- AlN (P63mc), wurtzite structure, under a constant hydrostatic pressure of 4 GPa, in tension along [0001], other stresses relaxed, stress and strain counted from the hydrostatic state: r2SCAN meta-GGA length of the most stretched Al–N bond at 12.5% tensile strain 2.068 Å, length of the most stretched Al–N bond at 15% tensile strain 2.135 Å, length of the most stretched Al–N bond at 17.5% tensile strain 2.224 Å, length of the most stretched Al–N bond at 18.8% tensile strain 2.275 Å, length of the most stretched Al–N bond at 20% tensile strain 2.331 Å